Simulation summary

formula & symmetry & functional & absorption cross section per unit volume of a small sphere in water from 400 to 700 nm [μm²/μm³] & absorption cross section per unit volume of a small sphere in water from 700 to 1350 nm [μm²/μm³] \\
\hline
HfRuPdGa & I-4m2 & r2SCAN meta-GGA & 13 & 4.4 \\
Ca-Pd-Au compound Ca$_4$Pd$_7$Au$_6$ & Im$\bar{3}$m, cubic & r2SCAN meta-GGA & 19 & 7.9 \\
NdHg2 & P6/mmm & r2SCAN meta-GGA & 16 & 5.9 \\
AgSnTeSe$_4$ & Imma, orthorhombic & r2SCAN+rVV10 & 8.5 & 3.5 \\
BaSr2Ga2Si2 & Immm & r2SCAN meta-GGA & 12 & 4.3 \\
Ag3AlSn & P21/m & r2SCAN meta-GGA & 12 & 2.8 \\
Sr2GaSnN & P21/m & r2SCAN+rVV10 & 13 & 3.3 \\
Mo-Fe-Rh-Pt compound MoFeRhPt & I$\bar{4}$m2, tetragonal & r2SCAN meta-GGA & 7.4 & 2.9 \\